We ran RPBE on Mn at the Σ3 symmetric tilt GB (coherent twin, plane (112), axis [1-10]) in bcc Mo (solute concentration per unit boundary area: 1.37 nm⁻²) (remark: the same calculation in r2SCAN missed its lab check) and found that its segregation energy at the most stable site, relative to the most stable site in bulk Mo (negative = bound) is -0.11 eV.